Simulation summary

Formula, Symmetry, Theory, Maximum directional lattice thermal conductivity κ_lat at T = 300 K (BTE with HSE06 force constants) [W/m·K]
ordered Mg0.2Zn0.8Te, "P3m1, #156", HSE06 hybrid DFT, 11.60